Simulation summary

When ordered Mg0.25Zn0.75Te (I-42m) is calculated with full matrix elements in PBEsol, on HSE06's bands, the mobility of electrons from a full-matrix-element calculation is 840 cm²/(V s).